Calculated properties

Ag₂ReMoO₆ [R3̄] by MACE-MPA-0 (machine-learned potential) -> elastic constant C44 63.54 GPa
ilmenite-type MnNiO3 [R-3], -0.8% biaxial strain in the (11-20) plane by PBEsol -> maximum local spin moment 2.432 Bohr magnetons, E_strain 1.512 meV per atom, mean biaxial stress (tension positive) -3.053 GPa; vs experimental value: unstrained MnNiO3 (R-3): ordered moment = 2.2 μB (for Mn, neutron diffraction)